Computed values

LiNaSO4 [I-4, no. 82] by PBEsol+D3(BJ) -> computed smallest valence-to-conduction band gap at the same k-point 5.906 eV
Ge6SSe4Te [Cm, no. 8], at 3 GPa by HSE06 -> computed smallest valence-to-conduction band gap at the same k-point 0.468 eV